| compound | symmetry | functional | result | experiment |
|---|---|---|---|---|
| BeAlReO6 | P21 | r²SCAN+rVV10 | density 4.65 g/cm³; energy above competing phases 70 meV/atom; cohesive energy 6.02 eV/atom | - |
| Mo2IBr6 | Cm | r2SCAN | density 4.13 g/cm³; energy above competing phases 17 meV/atom; cohesive energy 2.97 eV/atom | - |
| Ba1 Ge6 Ir2 K1 | Amm2 | r2SCAN | density 7.91 g/cm³; energy above competing phases 57 meV/atom; cohesive energy 4.40 eV/atom; states at Fermi level 0.44 per eV per atom | - |
| B1 Pt3 Tm1 | P4mm | PBE | density 16.04 g/cm³; energy above competing phases -54 meV/atom; states at Fermi level 0.17 per eV per atom | - |
| RbZr2F9 | P321 | PBE | density 2.80 g/cm³; cohesive energy 5.57 eV/atom | - |
| BiTeI | Pnma | r²SCAN+D4 | density 6.78 g/cm³; energy above competing phases 37 meV/atom | BiTeI (P3m1): density = 6.91 g/cm³ (experimental density) |
| Al1 B1 Mn1 | Cmcm | r2SCAN | density 4.89 g/cm³; energy above competing phases 32 meV/atom; cohesive energy 4.64 eV/atom; states at Fermi level 0.26 per eV per atom | - |
| Hg2 Mn3 O8 | C2/m | r²SCAN+U | density 7.57 g/cm³; energy above competing phases -6 meV/atom | - |